{"formula": "CSi", "sg": "F-43m", "case": "under [111] uniaxial compressive stress", "xc": "DFT (r2SCAN)", "d(Si–C) of the most stretched bond at compressive strain εc = 0% [Å]": 1.886, "d(Si–C) of the most stretched bond at compressive strain εc = 0.8% [Å]": 1.884, "d(Si–C) of the most stretched bond at compressive strain εc = 2% [Å]": 1.881, "d(Si–C) of the most stretched bond at compressive strain εc = 4% [Å]": 1.876, "d(Si–C) of the most stretched bond at compressive strain εc = 6% [Å]": 1.872, "d(Si–C) of the most stretched bond at compressive strain εc = 8% [Å]": 1.868}